Calculated properties

HgZn3S3Te (R3m); r2SCANh; calculated VBM–CBM gap: 0.00 eV
antiperovskite Ca3SnO (Pm-3m), +1.5% uniaxial strain along [111], other dimensions held; DFT-r2SCAN; calculated E_g^dir: 0.170 eV
NiAs-type NbS (P6_3/mmc), -1.5% [1-100] uniaxial strain; LAK; N(E) within ~0.2 eV of E_F: 0.647 states/eV per atom; ⟨v_F⟩: 5.540 10⁵ m/s
Cs2PdF3I (Amm2); DFT-HSE06; calculated VBM–CBM gap: 2.58 eV
Hf2Zr2S7Se (P3m1); mTASK; calculated VBM–CBM gap: 1.29 eV
Nb2WMoCo8 (P3m1); DFT-PBEsol; N(E) within ~0.4 eV of E_F: 1.514 states/eV per atom; Voigt–Reuss–Hill shear modulus: 123.7 GPa; Hill-averaged Young's modulus: 323.7 GPa; stiffness matrix element C11: 487.1 GPa; stiffness matrix element C12: 191.2 GPa; stiffness matrix element C13: 174.0 GPa
Re3Si2Te6 (P-31c); DFT-PBEsol; E_f: 0.32 eV/atom
Au5NiAs (P4/mmm); DFT-PBEsol; E_f: 0.15 eV/atom
HfPt2Se5Te (P3m1), biaxial ε_∥ = -1.5%, (0001) plane; r2SCAN+rVV10; a: 3.702 angstrom; length of lattice vector c: 17.58 angstrom; ρ: 8.683 g/cm^3; average nearest-neighbor distance: 2.575 angstrom; smallest first-neighbour distance of hafnium: 2.636 angstrom; longest Hf bond length in the first coordination shell: 2.858 angstrom
HfCuIn (P-62m), biaxial ε_∥ = +1%, (0001) plane; BLYP; average volume per atom: 19.5 Å³ per atom
Ga3B3P2Sb4 (Cm); revM11; calculated VBM–CBM gap: 4.79 eV
Rb4CsH5 (R-3m); DFT-HSE06; calculated VBM–CBM gap: 3.68 eV
Al2CS (R-3m); PET-MAD-S 1.6 (machine-learned potential); E_f: -0.52 eV/atom
La4Zn3 (R-3); DFT-HSE06; average volume per atom: 28.1 Å³ per atom
NbRu2Ni (P4/mmm); SevenNet-0 (machine-learned potential); lowest zone-center optical phonon frequency (negative if imaginary): 65.01 cm-1
Fe3CoSi4 (R3), biaxial ε_∥ = +3.6%, (0001) plane; DFT-HSE06; calculated VBM–CBM gap: 0.00 eV